Simulation summary

[PET-MAD-S 1.6 (machine-learned potential)] InGaAs2 [Cm]: cell volume per atom = 26 A^3/atom
[r2SCAN] HSnPO₃, ultrathin sheet, +1.5% uniaxial strain in its plane, at right angles to a shortest lattice vector: valence band maximum below the vacuum level = 6.4 eV
[GFN1-xTB (tight binding)] SnGe [No. 156], -1.2% biaxial strain in the (0001) plane: ΔE vs. the undeformed cell = 2.211 meV per atom, avg. in-plane stress (+ = tension) = -1.079 GPa
[PBEsol+D3(BJ)] antiperovskite Na₃OCl, -1% biaxial strain in the (111) plane: hole effective mass (harmonic mean over directions) = 1.609 m_0, ΔE vs. the undeformed cell = 0.850 meV per atom, avg. in-plane stress (+ = tension) = -0.757 GPa